Computed values

1. Ag3MnBr2F6 (C2/m): r²SCAN+U F 2p orbital occupancy per atom 5.6, F 2p-band center vs. EF (occupied states) -3.85 eV